DFT results

Crystal; Symmetry; Case; Theory; Remark; Result
Sb₃AsO₆; P2₁, #4; -; r²SCAN+rVV10; -; volume per atom 16.2 Å³/atom
Tm₃As₂S₃; I4/mmm, #139; (1 1 2) surface plane; r2SCAN meta-GGA; -; WF 3.28 eV
GaSbO₄ (gallium antimonate); P4̄2₁m, #113; (2 1 0) surface plane; r²SCAN+rVV10; -; surface formation energy 1.78 J/m²
NbBa₂O₄; P4/mmm, #123; -; r2SCAN meta-GGA; -; "density ρ 6.36 g/cm³; energy above the convex hull of competing phases 8 meV/atom; cohesive energy per atom 6.14 eV atom⁻¹; density of states at the Fermi level 0.20 per eV per atom"
InCaSi; P3m1, #156; -; r2SCAN meta-GGA; -; calculated VBM–CBM gap 0.00 eV
Ti₂O₂F; I4/mmm, #139; treated as non-magnetic; r2SCAN meta-GGA; -; "density ρ 4.72 g/cm³; cohesive energy per atom 6.25 eV atom⁻¹; density of states at the Fermi level 0.475 per eV per atom"
GaHgF₅; C2/c, #15; -; DD-r²SCANH with spin-orbit coupling; -; calculated VBM–CBM gap 6.88 eV
IrCa₃O₆; R3̄, #148; -; r²SCAN with independent particles and HSE06's gap, at 589 nm; -; "birefringence Δn at 589 nm for a photon energy below the direct gap 0.155; index of refraction at λ = 589 nm (if hν is below the direct bandgap) 2.51"
Ta₄Ir₄Rb₃CsO₂₄; P312, #149; -; HSE06 hybrid DFT; -; calculated VBM–CBM gap 1.97 eV
Mg₃B₅C; Cmmm, #65; -; r2SCAN meta-GGA; -; total magnetic moment per atom 0.00 μB per atom
D022 TiAl3; I4/mmm; (110) surface; r2SCAN meta-GGA; -; surface formation energy 1.88 J/m²
BiCu₃La₃Sb₃; C2, #5; (1 0 0) surface plane; r2SCAN meta-GGA; may be polar; surface formation energy 1.02 J/m²
VFe₂F₆; P4₂/mnm, #136; temperature: 300, grain: 50, mass of: V, mass: 112.4; Boltzmann equation in r²SCAN+U, with V's mass set to 112.4; without scattering by spins; "b-axis lattice thermal conductivity κl at T = 300 K from Boltzmann transport theory in r2SCAN+U, with one element assigned a different mass 6.95 W m-1 K-1; phonon thermal conductivity in the c direction at 300 K from the BTE with r2SCAN+U force constants and an artificial mass for one element 8.72 W m-1 K-1; r2SCAN+U mean phonon thermal conductivity κph from the Boltzmann transport equation for 50 nm grains at 300 K with the mass of one atomic species altered 4.63 W m-1 K-1"
CoErB₂; Pnma, #62; -; r2SCAN meta-GGA; -; ΔEf -0.56 eV atom⁻¹
CuNb₂Ti; P4/nmm, #129; -; r2SCAN meta-GGA; -; "density ρ 7.65 g/cm³; energy above the convex hull of competing phases 31 meV/atom; cohesive energy per atom 5.40 eV atom⁻¹; density of states at the Fermi level 1.24 per eV per atom"
Au₃PtK₃; Cmcm, #63; -; r2SCAN meta-GGA; -; "second-highest principal plasma energy divided by the highest 0.85; flat-surface absorptance averaged over the solar spectrum 55 %; LSPR quality factor −ε′/ε″ (λ = 1064 nm) 0.23; optical reflectivity at a wavelength of 1064 nm 46 %; 1064 nm reflectivity contrast between light polarizations 49 points"